DFT results

DFT-r2SCAN run on ScLiS2 (#8) finished: volume = 17.9 Å³ per atom
DD-r2SCANH with spin-orbit coupling run on Ta2MgS4 (#58) finished: excess of the least direct gap over the band gap by DD-r2SCANH = 0.37 eV
r2SCAN+U+rVV10 run on RuMnNaBr6 (#149) finished: volume = 27.1 Å³ per atom
DFT-r2SCAN run on NaMoSe2 (P-1), no spin finished: theoretical band gap = 0.86 eV
DFT-r2SCAN run on MgTeO4 (#14) finished: net moment = 0.00 μB per atom
r2SCAN+U run on lithium cobalt(II) phosphate (#7), element: Li finished: energy above rivals once emptied of Li = 81 meV per atom
DFT-PBE run on MnBe2N2 (#15) finished: energy of formation = -0.54 eV per atom
DFT-r2SCAN run on Tb3Ca2Si3 (#63) (remark: 4f moments left out) finished: largest atomic moment = 0.09 μB, magnetisation = 0.05 T, size of the spin polarisation at Fermi level = 45 %, lead of parallel spins over the best other order = 102.5 meV per magnetic atom